Calculated properties

crystal; space group; system; functional; remark; result
zinc blende GaP; F-43m, No. 216; Si in an interstitial position; r2SCAN; "the spin is unsure; a lower state may be missing"; N_unpaired (q = +2) 0.0
t-Te; -; Ti in an interstitial position; r2SCAN+rVV10; "the spin is unsure; a lower state may be missing"; "N_unpaired (q = +3) 1; N_unpaired (q = +1) 1"
3R-MoS2; -; Na dopant on a Mo site; r2SCAN+rVV10; the spin is unsure; "N_unpaired (q = 0) 1; N_unpaired (q = -2) 1; N_unpaired (q = -3) 0.0; Na local moment for q = 0 (PAW sphere) 0.00 μ_B; Na local moment for q = -2 (PAW sphere) 0.00 μ_B"
beta-Si3N4; -; Al in an interstitial position; r2SCAN; "the spin is unsure; a lower state may be missing; the guest may have taken a host atom's site"; "N_unpaired (q = 0) 1; N_unpaired (q = -1) 0.0; Al local moment for q = 0 (PAW sphere) 0.00 μ_B"